Calculated properties

With the study of a defect (r²SCAN, against HSE06's band edges), we obtain for interstitial H in ZnBe3Te4 (space group P63mc) an energy of formation of the defect with the Fermi energy at the gap centre, in the growth limit that favours it of 1.60 eV.
Calculations on TiAu<sub>2</sub>Te<sub>6</sub> (space group P-3m1) with r²SCAN+D4 yield a compression modulus of 39 GPa.
Calculations on Pd<sub>4</sub>LaB (space group P6/mmm) with r²SCAN yield a ΔH<sub>f</sub> of -0.67 eV atom⁻¹.
Calculations on GaEu<sub>3</sub>O (space group P4/mbm) with r²SCAN yield a compression modulus of 51 GPa.